compound, symmetry, case, functional, remark, result
"Ge dangling bond backed by Si_2Ge, with added O, in the interface region of SiO2 on a strain-relaxed Si0.5Ge0.5(001) substrate", -, 0.9 Å from interface 1 on the Si0.5Ge0.5 side, HISS, "one site in one model; the site was built around H, so may be tight; a lower structure may be missing; the passivant also bonds to other atoms; its rebonding leaves an atom further out short of a bond; not checked against measurements", "O binding energy at fixed charge state q = +1 (free-atom reference, positive = bound) 6.60 eV; O binding energy at fixed charge state q = 0 (free-atom reference, positive = bound) 6.13 eV; O binding energy at fixed charge state q = -1 (free-atom reference, positive = bound) 5.65 eV; binding energy (BE) relative to gas-phase atomic O (EF − E_VBM = 0 in Si0.5Ge0.5, positive means bound) 6.28 eV; energy released on binding a free O atom with the Fermi level in the middle of the Si0.5Ge0.5 band gap 6.13 eV; binding energy relative to an isolated O atom with the Fermi level at the conduction band minimum of Si0.5Ge0.5 (positive = bound) 5.65 eV"
ZnSe, F-43m, "Na on Zn's site at the Zn core of the 30° Shockley partial, Burgers vector 1/6⟨112⟩, line along ⟨110⟩, glide plane (111), core structure: glide set, unreconstructed, one defect per 16.0 Å of line", r²SCAN, "this method missed its lab check in Si; includes the potential of a charged line, which depends on the cell", "segregation energy to the dislocation with EF at VBM + 0.57 eV, sign chosen so that positive means attraction 0.93 eV; segregation energy to the dislocation with EF at VBM + 1.56 eV, sign chosen so that positive means attraction 0.93 eV"
alpha-alumina, R-3c, "niobium dopant on an aluminum site (NbAl), net magnetization 2 μB (q = 0), 3 μB (q = -1)", HISS, -, mass-weighted displacement ΔQ between charge states 0 and -1 1.01 amu^½ Å; peak atomic displacement for the 0/-1 charge-state pair 0.07 Å
β-Si3N4(0001) with 6.0 NH2 and 6.0 NH per nm², -, "band of the antisymmetric C-H stretch of CH3 bonded to N (the lower in wavenumber of 2 such; 4 modes per cell) at the reacting site before the step N-Hf(NH2)(NMe2)2* + NH3 → N-Hf(NH2)2(NMe2)* + HNMe2 (earlier: Hf(NMe2)4 binds at N-H and loses NMe2 as HNMe2, then NH3 replaces the grafted group's NMe2 with NH2, releasing HNMe2), 1.5 nm² cell", r2SCAN+rVV10, such values missed their lab check in r2SCAN+rVV10, harmonic band position averaged over modes with intensities as weights 2933 cm-1; anharmonic frequency (Morse estimate) 2801 cm-1; harmonic frequency of the deuterated isotopologue (D replacing H) 2170 cm-1
IGZO (InGaZnO4), P2/m, "tungsten–vacancy complex (WIn–VIn), Ga and Zn ordered in rows, charge -1, spin 1/2, on the In site with 6 O at a mean 2.19 Å and the In site with 6 O at a mean 2.19 Å, about C1 symmetry, nucleus: Zn with 4 O at 1.96 to 2.03 Å, 3.58 Å from the atom with the most spin", r2SCAN on HSE06 geometries, sensitive to the k-mesh, ⁶⁷Zn electric quadrupole coupling e²qQ/h 8.05 MHz; Voronoi spin population of the atom 0.003 electrons
α-cristobalite SiO2(101) surface with 4.9 single silanol groups per nm², -, "band of the Si-O stretch of OH bonded to Si (mixed with the motion of the slab's own bonds; bend of OH bonded to Ge; 6 modes per cell) at the reacting site before the step Ge-O-H* + HfCl4 → Ge-O-HfCl3* + HCl (earlier: GeCl4 binds at O-H and loses Cl as HCl, then H2O replaces the grafted group's Cl with OH, releasing HCl (three times)), supercell cross-section 1.6 nm²", GGA-PBEsol, not checked against measurements, per-cell infrared absorption intensity for light polarized normal to the surface 300 km/mol
reaction WOCl4(g) + 3 HCOOH(g) → W(s) + 3 CO2(g) + 4 HCl(g) + H2O(g), -, -, r2SCAN+rVV10//rev-vdW-DF2, "this method missed its lab check, putting depositions too far uphill", "E_elec(products) − E_elec(reactants) 1.42 eV; thermodynamic driving force as ΔG of reaction at 200 °C, each gas at 1 bar -1.36 eV; thermodynamic driving force as ΔG of reaction at 300 °C, each gas at 1 bar -1.86 eV; thermodynamic driving force as ΔG of reaction at 400 °C, each gas at 1 bar -2.36 eV"
"hydroxylated wurtzite ZnO(0001), with 5.6 bridging OH per nm²", -, "reaction O-H* + In(NMe2)3 → O-In(NMe2)2* + HNMe2 (first ligand exchange), 1.08 nm² cell", r2SCAN+rVV10, not checked against measurements; a more strongly bound state lies off this path; the polar slab has an unscreened field, binding energy before reaction (negative if bound) -3.24 eV